{"compound": "hexagonal ordered Ba0.5Ca0.5As", "space_group": "#187", "system": "-2% uniaxial strain along [1-100]", "method": "hybrid DFT (HSE06)", "mean transverse strain ε_trans [%]": 0.555}
{"compound": "γ-titanium aluminide", "space_group": "#123", "system": "+3.6% shear strain between [001] and [110]", "method": "WC", "lowest zone-centre optic mode frequency (negative when imaginary) [cm-1]": 259.7}
{"compound": "cubic lithium cobalt germanide LiCo2Ge", "space_group": "#225", "method": "DFT (PBEsol)", "density of states within about 0.2 eV of the Fermi energy [states/eV per atom]": 0.629, "⟨vF⟩ [10⁵ m/s]": 3.576, "free-carrier plasma energy averaged over all directions [eV]": 5.145, "direction-averaged resistivity scaling figure of merit (ρ0λ) [10⁻¹⁶ Ω m²]": 9.585}
{"compound": "tetragonal MgAg2SiS4", "space_group": "#121", "system": "on the lattice of MgAg2GeS4", "method": "DFT (r2SCAN)", "remark": "without LO-TO splitting", "ω_max(Γ) [cm-1]": 491}
{"compound": "monoclinic lutetium scandium cobalt carbide LuSc2Co3C6", "space_group": "#5", "method": "N12", "volume per atom [Å3/atom]": 10}
{"compound": "monoclinic calcium vanadium oxide Ca5VO6", "space_group": "#12", "system": "+2% uniaxial strain along [010]", "method": "vdW-DF-C09", "remark": "not the ground state", "magnetic moment [μB per atom]": 0.2}
{"compound": "D019 WCo3", "system": "-2% biaxial strain in the (0001) plane", "method": "DFT (r2SCAN)", "calculated electronic band gap [eV]": 0.0}
{"compound": "A15 V3Au", "space_group": "Pm-3n", "method": "DFT (LDA)", "remark": "doubtful: the average over energy may be far from the value at the Fermi level itself, and can even change the other way", "density of states within about 0.2 eV of the Fermi energy [states/eV per atom]": 1.734}
{"compound": "rhombohedral zirconium silicide Zr5Si", "space_group": "#155", "system": "on the lattice of Ti5Si", "method": "vdW-DF2", "density of states within about 0.2 eV of the Fermi energy [states/eV per atom]": 0.902}
{"compound": "tetragonal HfZr2Au intermetallic", "space_group": "#123", "method": "MS-B86bl", "density of states within about 0.2 eV of the Fermi energy [states/eV per atom]": 0.762, "⟨vF⟩ [10⁵ m/s]": 2.784}
{"compound": "trigonal indium arsenide In3As2", "space_group": "#164", "method": "DFT (r2SCAN)", "volume per atom [Å3/atom]": 27}
{"compound": "rhombohedral Al2NP", "space_group": "#160", "method": "rVV10", "volume per atom [Å3/atom]": 15}